GGA-PBEsol gives Mo_Nb in cubic TiNbCo₄ in F4̄3m, cubic (1 out of 4) a density of states within about 0.4 eV of the Fermi energy of 1.486 states/eV per atom, a spin polarisation near the Fermi level of -4.61 % and a maximum site-projected spin moment of 0.212 μ_B.
PBE+D3(BJ) predicts that I_Te (site 2 of 2) in trigonal Sn₂SSeTe₂ in P3m1, trigonal (1 out of 8) has a density of states within about 0.4 eV of the Fermi energy of 0.351 states/eV per atom.
vdW-DF-cx predicts that O_N in hexagonal MoN in P6₃/mmc, hexagonal (with 25% oxygen) has a density of states within about 0.4 eV of the Fermi energy of 0.588 states/eV per atom.
r2SCAN meta-GGA gives orthorhombic LaSb₂As₃ in Amm2, orthorhombic (at a (101̄0) biaxial strain of +1.5%, indices referred to the ordered structure's axes) a density of states within about 0.4 eV of the Fermi energy of 0.346 states/eV per atom.
GGA-PBE gives orthorhombic NbVN₂ in Pmm2, orthorhombic a density of states within about 0.4 eV of the Fermi energy of 0.179 states/eV per atom.
r2SCAN meta-GGA predicts that N_O (3-fold site) in rhombohedral LaTi₂BiO₆ in R32, rhombohedral (1 out of 18) has a density of states within about 0.4 eV of the Fermi energy of 0.435 states/eV per atom.
r2SCAN meta-GGA predicts that tetragonal ordered Al₀.₇₅In₀.₂₅ in I4/mmm, tetragonal has a density of states within about 0.4 eV of the Fermi energy of 0.393 states/eV per atom and a mixing enthalpy (reference states: In and Al, both in space group I4/mmm) of 173.2 meV/atom.
rSCAN gives W_Nb in rhombohedral ZrNbC₂ in R3̄m, rhombohedral (1 out of 7) a density of states within about 0.4 eV of the Fermi energy of 0.295 states/eV per atom.
WC predicts that B_C (site 1 of 3) in monoclinic SnSi₄C₃Ge₂ in Cm, monoclinic (with 11.1% boron) has a density of states within about 0.4 eV of the Fermi energy of 0.176 states/eV per atom.
GGA-PBEsol predicts that Ge_Si (5-fold site) in tetragonal SrAuSi₃ in I4mm, tetragonal (1 out of 15) has a density of states within about 0.4 eV of the Fermi energy of 0.270 states/eV per atom.
r2SCAN meta-GGA predicts that hexagonal Hf₂TaNbN₄ in P6̄m2, hexagonal has a density of states within about 0.4 eV of the Fermi energy of 0.342 states/eV per atom.
r2SCAN meta-GGA predicts that neutral Cu_In in tetragonal AgCuIn₄ in I422, tetragonal (24-atom supercell) has a density of states within about 0.4 eV of the Fermi energy of 0.384 states/eV per atom.
PBE+D3(BJ) predicts that orthorhombic ordered CuSe₀.₅Te₀.₅ in Pmm2, orthorhombic has a density of states within about 0.4 eV of the Fermi energy of 0.434 states/eV per atom.
DFT-LDA gives Ge_Si (4-fold site) in tetragonal LaPt₂Si₂ in P4/nmm, tetragonal (with 25% germanium) a density of states within about 0.4 eV of the Fermi energy of 0.517 states/eV per atom.
GGA-PBE gives monoclinic InB₃N₂P₂ in Cm, monoclinic a density of states within about 0.4 eV of the Fermi energy of 0.183 states/eV per atom.
DFT-LDA gives Bi_Cd in cubic Na₂CdPb in F4̄3m, cubic (1 out of 8) a density of states within about 0.4 eV of the Fermi energy of 0.288 states/eV per atom.
GGA-PBEsol predicts that Cd_Al (next to 9 Al and 3 Cu) in trigonal CuAl₃ in P3̄m1, trigonal (1 out of 27) has a density of states within about 0.4 eV of the Fermi energy of 0.330 states/eV per atom.
PBE+D3(BJ) gives trigonal TiSSe in P3m1, trigonal a density of states within about 0.4 eV of the Fermi energy of 0.283 states/eV per atom.
GGA-PBEsol gives A15 Ti₃Ir a density of states within about 0.4 eV of the Fermi energy of 1.332 states/eV per atom.
GGA-PBE predicts that rhombohedral ordered Hf₀.₅Ti₀.₅C in R3̄m, rhombohedral has a density of states within about 0.4 eV of the Fermi energy of 0.155 states/eV per atom.
GGA-PBEsol predicts that Zr_Ta in tetragonal TaSiAs in P4/nmm, tetragonal (with 12.5% zirconium) has a density of states within about 0.4 eV of the Fermi energy of 0.244 states/eV per atom.
r2SCAN meta-GGA predicts that Cs_Ba in ThCr2Si2-type BaRh₂As₂ in I4/mmm, tetragonal (1 out of 5) has a density of states within about 0.4 eV of the Fermi energy of 0.633 states/eV per atom.
GGA-PBE predicts that neutral Liᵢ in hexagonal WTaS₂Se₂ in P6̄m2, hexagonal (24-atom supercell) has a density of states within about 0.4 eV of the Fermi energy of 0.333 states/eV per atom.
GGA-PBEsol gives N_C (site 1 of 2) in monoclinic Si₃CGe₂ in Cm, monoclinic (1 out of 6) a density of states within about 0.4 eV of the Fermi energy of 0.132 states/eV per atom.